First-principles data

## MoSi₂(10-11) surface reaction CH₃NH₂* → CH₂NH₂* + H* (hexagonal crystal structure, Si-terminated slab)
harmonic transition-state theory on rev-vdW-DF2 results
remark: this method missed its lab check on barriers
log10(k1/s⁻¹), forward step, T = 200 °C: -2.1
log10(k1/s⁻¹), forward step, T = 300 °C: 0.4
log10(k1/s⁻¹), forward step, T = 400 °C: 2.1
log10 of the reactive sticking probability at 300 °C: -6.1

## reaction Ir(EtCp)(cod)* + O* → Ir(EtCp)* + cyclo[CH(O)CH2CH2CHCHCH2CH2CH]* on Ir(111), cod: 1,5-cyclooctadiene
harmonic transition-state theory on r2SCAN+rVV10//rev-vdW-DF2 results
remark: the same calculation in rev-vdW-DF2 missed its lab check on barriers; the path may rise further; only an estimate, as no saddle converged
log10 of the forward reaction rate per site in s⁻¹ at unit coverages and 200 °C: 10.1
log10 of the forward reaction rate per site in s⁻¹ at unit coverages and 300 °C: 10.4
log10 of the forward reaction rate per site in s⁻¹ at unit coverages and 400 °C: 10.6
common logarithm of the rate constant of the back reaction in s⁻¹ per site, at 300 °C and unit coverages: -10.0

## surface dissociation step PF₃* + * → PF₂* + F* on Ni/Si-terminated NiSi(111)
harmonic transition-state theory on rev-vdW-DF2 results
remark: this method missed its lab check on barriers
log10(k1/s⁻¹), forward step, T = 200 °C: 5.7
log10(k1/s⁻¹), forward step, T = 300 °C: 6.9
log10(k1/s⁻¹), forward step, T = 400 °C: 7.8
common logarithm of the rate constant of the back reaction in s⁻¹ per site, at 300 °C and unit coverages: -2.9
log10 of the reactive sticking probability at 300 °C: -2.9

## the reaction HF* → F* + H* on Ru(0001) precovered with 9.8 F per nm², 1.02 nm² cell
harmonic transition-state theory on RPBE//rev-vdW-DF2 results
remark: an adsorbed state may be short-lived; the barrier may be too high, as the path starts above the reactants' lowest state; the layer rearranges into a higher form than its reference, and a lower one may exist
log10(k1/s⁻¹), forward step, T = 200 °C: -3.0
log10(k1/s⁻¹), forward step, T = 300 °C: -0.1
log10(k1/s⁻¹), forward step, T = 400 °C: 1.9

## the reaction N2H4* → 2 NH2* on Mo(110) precovered with 3.6 Br per nm², 1.12 nm² cell
harmonic transition-state theory on optB88-vdW//rev-vdW-DF2 results
remark: the same calculation in rev-vdW-DF2 missed its lab check on clean surfaces' barriers
log10(k1/s⁻¹), forward step, T = 200 °C: 11.2
log10(k1/s⁻¹), forward step, T = 300 °C: 11.6
log10(k1/s⁻¹), forward step, T = 400 °C: 11.9
common logarithm of the rate constant of the back reaction in s⁻¹ per site, at 300 °C and unit coverages: -12.2

## dissociation step SiH₂SiH₂(a) → 2 SiH₂(a) on IrSi(011) with an outermost Si layer (cell edges b < a < c)
harmonic transition-state theory on rev-vdW-DF2 results
remark: this method missed its lab check on barriers; an adsorbate has partly split; a pose with a barely broken bond is lower
log10(k1/s⁻¹), forward step, T = 200 °C: 7.5
log10(k1/s⁻¹), forward step, T = 300 °C: 8.5
log10(k1/s⁻¹), forward step, T = 400 °C: 9.1

## H-transfer step from adsorbed CH₃NC to the Ni(111) surface, CH₃NC* → CH₂NC* + H*
harmonic transition-state theory on optB88-vdW//rev-vdW-DF2 results
remark: the same calculation in rev-vdW-DF2 missed its lab check on barriers
log10(k1/s⁻¹), forward step, T = 200 °C: -0.7
log10(k1/s⁻¹), forward step, T = 300 °C: 1.3
log10(k1/s⁻¹), forward step, T = 400 °C: 2.8
common logarithm of the rate constant of the back reaction in s⁻¹ per site, at 300 °C and unit coverages: 5.0

## the reaction CH3NC* → CH3N* + C* on Al-terminated γ-TiAl(110)
harmonic transition-state theory on rev-vdW-DF2 results
remark: this method missed its lab check on barriers
log10(k1/s⁻¹), forward step, T = 200 °C: 4.7
log10(k1/s⁻¹), forward step, T = 300 °C: 6.2
log10(k1/s⁻¹), forward step, T = 400 °C: 7.2
common logarithm of the rate constant of the back reaction in s⁻¹ per site, at 300 °C and unit coverages: -0.9